First-principles data

DFT-r2SCAN run on ZrZnIn₂ (P4/mmm) finished: energy of formation = -0.35 eV per atom